First-principles data

Formula	Symmetry	Method	Result
triclinic AgMg$_{2}$WO$_{6}$	P1, no. 1	r2SCAN meta-GGA	saturation magnetization 0.10 T
monoclinic CaV$_{4}$S$_{8}$	Cm, no. 8	r2SCAN meta-GGA	saturation magnetization 0.26 T
triclinic LaPuN$_{3}$	P$\bar{1}$, no. 2	r2SCAN meta-GGA	saturation magnetization 0.31 T
monoclinic BiCrBO$_{5}$	C2/c, no. 15	r2SCAN+U	saturation magnetization 0.28 T; degree of spin polarisation at the Fermi energy 100 %